SnZnSe2 (space group P-6m2) / rev-vdW-DF2 (remark: doubtful) / hole conductivity effective mass (directional harmonic mean) 0.394 m₀
Pb2HfTiO6 (space group I4mm) / PBEsol+U / hole conductivity effective mass (directional harmonic mean) 0.497 m₀
AgCuAl2S4 (space group I-4) / DFT-PBEsol / hole conductivity effective mass (directional harmonic mean) 0.735 m₀ / modulus of rigidity (Hill average) 28.01 GPa / aggregate Young's modulus Y (VRH) 75.52 GPa / single-crystal elastic constant C11 106.3 GPa / single-crystal elastic constant C12 69.89 GPa
B5P3As2 (space group R3m, no. 160) / GFN1-xTB (tight binding) / hole conductivity effective mass (directional harmonic mean) 0.220 m₀ / modulus of rigidity (Hill average) 133.3 GPa / aggregate Young's modulus Y (VRH) 313.0 GPa / single-crystal elastic constant C11 352.9 GPa / single-crystal elastic constant C12 71.80 GPa